DFT results

## tetragonal AgBGeO4 (space group #82)
DFT-PBEsol results
remark: doubtful
hole mass (harmonic mean over directions): 2.963 m_e

## rhombohedral RbIrS2 (space group #166)
vdW-DF3-opt1 results
hole mass (harmonic mean over directions): 0.802 m_e

## In4GaP5 (space group I-4)
optB86b-vdW results
hole mass (harmonic mean over directions): 0.130 m_e

## cubic ReSSe (space group #216)
DFT-PBEsol results
hole mass (harmonic mean over directions): 0.526 m_e
shear modulus (Hill average): 56.10 GPa
Young's modulus (Hill average): 140.7 GPa
elastic constant C11: 155.1 GPa
elastic constant C12: 65.18 GPa
elastic constant C44: 65.03 GPa